Computed values

Task: estimate the r2SCAN result for an In atom (neighbours O at 2.07, 2.09, 2.11 and 2.18 Å; nearest metal Zn at 3.25 Å; 2.33 Å from the defect) at an O vacancy (charge +1; the missing O was bonded to 1 In, 1 Ga and 1 Zn; nearest metals Ga at 1.7 Å, In at 2.3 Å, Zn at 2.4 Å, In at 2.9 Å and Zn at 3.2 Å) in amorphous oxide with a metal composition of In:Ga:Zn = 4:2:3 (remark: not checked against measurements; a learned potential made the glass; it may ionize in a larger cell; this method's Ga and In couplings were 30 to 70% too small in two measured radicals; the isotropic part lacks core polarization; this form is never the stable one in HSE06).
Answer: isotropic ¹¹⁵In hyperfine coupling 300 MHz, principal ¹¹⁵In hyperfine value (smallest in size) 287 MHz, principal ¹¹⁵In hyperfine value (middle in size) 288 MHz and principal ¹¹⁵In hyperfine value (largest in size) 326 MHz

Q: What does r2SCAN give for an In atom (neighbours O at 2.05, 2.10, 2.13, 2.15 and 2.25 Å; nearest metal Ga at 3.04 Å; 4.07 Å from the defect) at an O vacancy (charge +1; the missing O was bonded to 1 In, 1 Ga and 1 Zn; nearest metals In at 1.9 Å, Zn at 2.1 Å, Ga at 2.3 Å, In at 3.0 Å and In at 3.4 Å) in glassy InGaZnO$_4$ (remark: not checked against measurements; a learned potential made the glass; it may ionize in a larger cell; this method's Ga and In couplings were 30 to 70% too small in two measured radicals; the isotropic part lacks core polarization; this form is never the stable one in HSE06)?
A: The isotropic ¹¹⁵In hyperfine coupling is 93.6 MHz, the principal ¹¹⁵In hyperfine value (smallest in size) is 92.4 MHz, the principal ¹¹⁵In hyperfine value (middle in size) is 92.7 MHz and the principal ¹¹⁵In hyperfine value (largest in size) is 95.7 MHz.

Task: estimate the HSE06 on r2SCAN geometries result for an In atom (neighbours O at 2.05, 2.05, 2.14, 2.19 and 2.35 Å; nearest metal Zn at 2.84 Å; 4.97 Å from the defect) at an O vacancy holding one H (charge 0; as H on metal; the missing O was bonded to 1 In and 3 Zn; nearest metals In at 1.9 Å, Zn at 1.9 Å, In at 2.4 Å, In at 2.6 Å and Zn at 3.2 Å) in amorphous In-Zn-O with In:Zn = 1:2 (remark: not checked against measurements; a learned potential made the glass; it may ionize in a larger cell; this method's Ga and In couplings were 30 to 70% too small in two measured radicals; the isotropic part lacks core polarization; this form is never the stable one in HSE06).
Answer: isotropic ¹¹⁵In hyperfine coupling 34.5 MHz, principal ¹¹⁵In hyperfine value (smallest in size) 32.9 MHz, principal ¹¹⁵In hyperfine value (middle in size) 33.2 MHz and principal ¹¹⁵In hyperfine value (largest in size) 37.4 MHz

Task: estimate the HSE06 on r2SCAN geometries result for an In atom (neighbours O at 2.10, 2.12 and 2.17 Å; nearest metal Zn at 2.98 Å; 1.53 Å from the defect) with the most spin in its sphere at an O vacancy (charge +1; the missing O was bonded to 2 In and 1 Ga; nearest metals In at 1.5 Å, Ga at 2.6 Å, In at 2.7 Å, Zn at 3.2 Å and In at 4.7 Å) in amorphous oxide with a metal composition of In:Ga:Zn = 4:1:1 (remark: not checked against measurements; a learned potential made the glass; this method's Ga and In couplings were 30 to 70% too small in two measured radicals; the isotropic part lacks core polarization; this form is never the stable one in HSE06).
Answer: isotropic ¹¹⁵In hyperfine coupling 6449 MHz, principal ¹¹⁵In hyperfine value (smallest in size) 6338 MHz, principal ¹¹⁵In hyperfine value (middle in size) 6340 MHz and principal ¹¹⁵In hyperfine value (largest in size) 6669 MHz